Simulation summary

monoclinic hafnium(IV) oxide (P21/c, monoclinic), tin on the hafnium site next to magnesium on the hafnium site, charge -1, spin 1/2, about C1 symmetry, nucleus: O with 3 Hf at 2.03 to 2.16 Å, 2.81 Å from the atom with the most spin
functional: HSE
remark: this charge is never the stable one
atomic p spin population ρp (PAW sphere): 0.033 electrons